DFT results

Task: estimate the r2SCAN+rVV10 result for V_O + N near the interface of amorphous HfO$_2$ on single-layer MoS$_2$ (depth in a-HfO$_2$ = 1.1 Å, relative to interface 1) (remark: one site in one model; a metastable level in HSE06; the same calculation in HSE06 missed its lab check).
Answer: transition level above valence band of monolayer MoS2 (+2/+1) 0.15 eV

Task: estimate the r2SCAN+rVV10 result for interstitial H near the interface of amorphous Al2O3 on monolayer MoS2 (0.4 Å into the monolayer MoS2 from interface 1, bonded to 1 O at charge +1, bonded to 1 S at charge -1) (remark: one site in one model; one charge is only metastable; includes a wider rearrangement of the stack; its depth differs with its charge; the same calculation in HSE06 missed its lab check).
Answer: transition level above valence band of monolayer MoS2 (+1/0) 3.58 eV